Computed values

## Cd2GeSiP4 (I-4), electrons
r2SCAN+SOC results
thermopower S with 1e+18 carriers/cm³ at 600 K: -600 uV/K
thermopower S with 1e+19 carriers/cm³ at 600 K: -404 uV/K
thermopower S with 1e+20 carriers/cm³ at 600 K: -225 uV/K
thermopower S with 1e+21 carriers/cm³ at 600 K: -84 uV/K

## triclinic Y11La5O24 (P1, #1)
r2SCAN meta-GGA results
max. thickness-shear k²: 0.1 %
maximum clamped-film piezoelectric constant e31,f: 0.07 C/m2
highest piezoelectric harvester figure of merit: 0.04 GPa